{"formula": "solid Zr(C13H14)(OMe)(Me) (C13H14 has SMILES CC(C)(c1ccc[cH-]1)c1ccc[cH-]1)", "case": "molecular crystal in the P21/c structure, primitive cell of 4 formula units", "xc": "rev-vdW-DF2", "remark": "this method missed its lab check on differences between like compounds; this functional's sublimation energies depend on the pseudopotentials", "sublimation energy at 0 K without ZPE [kJ mol⁻¹]": 110.4, "enthalpy of sublimation at 298 K, estimated as the static sublimation energy minus 2RT [kJ mol⁻¹]": 105.4, "intermolecular cohesive energy (molecules fixed in their crystal conformation) [kJ mol⁻¹]": 115.0, "energy of the gas-phase optimised molecule relative to the isolated molecule in its crystal conformation [kJ mol⁻¹]": -4.6}
{"formula": "solid Zn(C11H22N2OPS)2 (C11H22N2OPS has SMILES CC(C)P([S-])(=NC(=O)N1CCCC1)C(C)C)", "case": "molecular crystal in the P-1 structure, primitive cell of 2 formula units", "xc": "r2SCAN+rVV10//rev-vdW-DF2", "remark": "the same calculation in rev-vdW-DF2 missed its lab check on differences between like compounds", "sublimation energy at 0 K without ZPE [kJ mol⁻¹]": 208.1, "sublimation enthalpy ΔH_sub at 298 K [kJ mol⁻¹]": 203.5}
{"formula": "solid Ti(C5H5)2(OMe)Cl", "case": "crystal type: molecular, space group: Pbca, formula units per cell: 8", "xc": "PBE0-D4//rev-vdW-DF2", "remark": "the same calculation in rev-vdW-DF2 missed its lab check on differences between like compounds", "sublimation energy at 0 K without ZPE [kJ mol⁻¹]": 101.0, "enthalpy of sublimation at 298 K, estimated as the static sublimation energy minus 2RT [kJ mol⁻¹]": 96.0, "D4 London dispersion contribution to the sublimation energy (no vibrations) [kJ mol⁻¹]": 92.2}
{"formula": "the sublimation Ti2(C4H11N)4(NtBu)2Cl4(s) → Ti2(C4H11N)4(NtBu)2Cl4(g) (C4H11N has SMILES CC(C)(C)N)", "case": "molecular crystal, space group P21/c, 2 formula units per primitive cell", "xc": "r2SCAN+rVV10//rev-vdW-DF2", "remark": "the same calculation in rev-vdW-DF2 missed its lab check on differences between like compounds", "sublimation energy at 0 K without ZPE [kJ mol⁻¹]": 221.0, "enthalpy of sublimation at 298 K, estimated as the static sublimation energy minus 2RT [kJ mol⁻¹]": 216.0}
{"formula": "solid Y(C12H19N2)(C5H5)2 (C12H19N2 has SMILES CC(C)N=C([N-]C(C)C)C1=CC=CC1)", "case": "molecular crystal, space group P21/c, 4 formula units per primitive cell", "xc": "rev-vdW-DF2", "remark": "this method missed its lab check on differences between like compounds; this functional's sublimation energies depend on the pseudopotentials", "sublimation energy at 0 K without ZPE [kJ mol⁻¹]": 136.6, "enthalpy of sublimation at 298 K, estimated as the static sublimation energy minus 2RT [kJ mol⁻¹]": 131.7, "intermolecular cohesive energy (molecules fixed in their crystal conformation) [kJ mol⁻¹]": 142.1, "energy of the gas-phase optimised molecule relative to the isolated molecule in its crystal conformation [kJ mol⁻¹]": -5.5}
{"formula": "sublimation Ga2(C2H4S2)2(Me)2(s) → Ga2(C2H4S2)2(Me)2(g) (C2H4S2 has SMILES [S-]CC[S-])", "case": "crystal of discrete molecules packed in P-1, 1 f.u. in the primitive cell", "xc": "rev-vdW-DF2", "remark": "this method missed its lab check on differences between like compounds; a free molecule has an imaginary mode; this functional's sublimation energies depend on the pseudopotentials", "sublimation energy at 0 K without ZPE [kJ mol⁻¹]": 137.4, "sublimation enthalpy ΔH_sub at 298 K [kJ mol⁻¹]": 130.6, "intermolecular cohesive energy (molecules fixed in their crystal conformation) [kJ mol⁻¹]": 139.0, "energy of the gas-phase optimised molecule relative to the isolated molecule in its crystal conformation [kJ mol⁻¹]": -1.6}
{"formula": "solid Ga(C7H9O2)3 (C7H9O2 has SMILES CC(=O)C1=C([O-])CCC1)", "case": "molecular crystal, space group P21/c, 4 formula units per primitive cell, hypothetical packing copied from the Al analogue", "xc": "r2SCAN+rVV10//rev-vdW-DF2", "remark": "the same calculation in rev-vdW-DF2 missed its lab check on differences between like compounds", "sublimation energy at 0 K without ZPE [kJ mol⁻¹]": 197.3, "enthalpy of sublimation at 298 K, estimated as the static sublimation energy minus 2RT [kJ mol⁻¹]": 192.4}
{"formula": "solid Ga(CH2tBu)2(acac) (CH2tBu has SMILES CC(C)(C)[CH2-])", "case": "molecular crystal, P-1 symmetry, primitive-cell Z = 2, hypothetical structure with the In analogue as template", "xc": "PBE0-D4//rev-vdW-DF2", "remark": "the same calculation in rev-vdW-DF2 missed its lab check on differences between like compounds", "sublimation energy at 0 K without ZPE [kJ mol⁻¹]": 97.0, "enthalpy of sublimation at 298 K, estimated as the static sublimation energy minus 2RT [kJ mol⁻¹]": 92.1, "D4 London dispersion contribution to the sublimation energy (no vibrations) [kJ mol⁻¹]": 110.7}
{"formula": "the sublimation Zn2(C7H14NS2)4(s) → Zn2(C7H14NS2)4(g) (C7H14NS2 has SMILES CCCCCCNC(=S)[S-])", "case": "molecular crystal, space group P-1, 1 formula unit per primitive cell", "xc": "r2SCAN+rVV10//rev-vdW-DF2", "remark": "the same calculation in rev-vdW-DF2 missed its lab check on differences between like compounds", "sublimation energy at 0 K without ZPE [kJ mol⁻¹]": 369.7, "enthalpy of sublimation at 298 K, estimated as the static sublimation energy minus 2RT [kJ mol⁻¹]": 364.7}
{"formula": "solid CH3BCl5NSi (SMILES CN(B(Cl)Cl)[Si](Cl)(Cl)Cl)", "case": "molecular crystal, space group P21/m, 2 formula units per primitive cell", "xc": "PBE0-D4//rev-vdW-DF2", "remark": "the same calculation in rev-vdW-DF2 missed its lab check on differences between like compounds", "sublimation energy at 0 K without ZPE [kJ mol⁻¹]": 78.7, "sublimation enthalpy ΔH_sub at 298 K [kJ mol⁻¹]": 74.0, "D4 London dispersion contribution to the sublimation energy (no vibrations) [kJ mol⁻¹]": 87.0}
{"formula": "sublimation In2(C6H14NO)2(Me)4(s) → In2(C6H14NO)2(Me)4(g) (C6H14NO has SMILES CNCC(C)(C)C[O-])", "case": "molecular crystal, P21/c symmetry, primitive-cell Z = 2, hypothetical structure with the Al analogue as template", "xc": "PBE0-D4//rev-vdW-DF2", "remark": "the same calculation in rev-vdW-DF2 missed its lab check on differences between like compounds", "sublimation energy at 0 K without ZPE [kJ mol⁻¹]": 121.2, "enthalpy of sublimation at 298 K, estimated as the static sublimation energy minus 2RT [kJ mol⁻¹]": 116.3, "D4 London dispersion contribution to the sublimation energy (no vibrations) [kJ mol⁻¹]": 126.8}
{"formula": "solid Mo(C11H11)(allyl)(CO)2 (C11H11 has SMILES Cc1ccc(C)[c-]2cccc12)", "case": "molecular crystal in the P21/c structure, primitive cell of 4 formula units", "xc": "r2SCAN+rVV10//rev-vdW-DF2", "remark": "the same calculation in rev-vdW-DF2 missed its lab check on differences between like compounds", "sublimation energy at 0 K without ZPE [kJ mol⁻¹]": 122.7, "enthalpy of sublimation at 298 K, estimated as the static sublimation energy minus 2RT [kJ mol⁻¹]": 117.7}
{"formula": "sublimation 1/3 In3(C2H6Sb)3(Me)6(s) → InC4H12Sb(g) (C2H6Sb has SMILES [CH3][Sb-][CH3])", "case": "molecular crystal in the P21/c structure, primitive cell of 4 formula units", "xc": "PBE0-D4//rev-vdW-DF2", "remark": "the same calculation in rev-vdW-DF2 missed its lab check on differences between like compounds", "sublimation energy at 0 K without ZPE [kJ mol⁻¹]": 145.0, "sublimation enthalpy ΔH_sub at 298 K [kJ mol⁻¹]": 137.9}
{"formula": "solid Hf(C7H7)(C5H5) (C7H7 has SMILES C1=CC=C[CH-]C=C1)", "case": "molecular crystal, space group Pnma, 4 formula units per primitive cell, hypothetical packing copied from the Zr analogue", "xc": "rev-vdW-DF2", "remark": "this method missed its lab check on differences between like compounds; this functional's sublimation energies depend on the pseudopotentials", "sublimation energy at 0 K without ZPE [kJ mol⁻¹]": 108.5, "sublimation enthalpy ΔH_sub at 298 K [kJ mol⁻¹]": 102.4, "intermolecular cohesive energy (molecules fixed in their crystal conformation) [kJ mol⁻¹]": 109.8, "energy of the gas-phase optimised molecule relative to the isolated molecule in its crystal conformation [kJ mol⁻¹]": -1.3}
{"formula": "sublimation 1/3 Cu3(C5H7N2)3(s) → CuC5H7N2(g) (C5H7N2 has SMILES Cc1cc(C)[n-]n1)", "case": "molecular crystal in the P-1 structure, primitive cell of 2 formula units", "xc": "r2SCAN+rVV10//rev-vdW-DF2", "remark": "the same calculation in rev-vdW-DF2 missed its lab check on differences between like compounds", "sublimation energy at 0 K without ZPE [kJ mol⁻¹]": 367.6, "enthalpy of sublimation at 298 K, estimated as the static sublimation energy minus 2RT [kJ mol⁻¹]": 362.7}
{"formula": "solid Sn(C17H31N2)Cl (C17H31N2 has SMILES CCCCC(=NC1CCCCC1)[N-]C1CCCCC1)", "case": "molecular crystal, space group Cmc21, 2 formula units per primitive cell", "xc": "r2SCAN-D4//rev-vdW-DF2", "remark": "the same calculation in rev-vdW-DF2 missed its lab check on differences between like compounds", "sublimation energy at 0 K without ZPE [kJ mol⁻¹]": 124.4, "enthalpy of sublimation at 298 K, estimated as the static sublimation energy minus 2RT [kJ mol⁻¹]": 119.4, "D4 London dispersion contribution to the sublimation energy (no vibrations) [kJ mol⁻¹]": 83.2}